DFT results

Sr4Pd8Bi3Sb in Fmm2 / PET-OMat-S (machine-learned potential) / energy of formation -0.63 eV per atom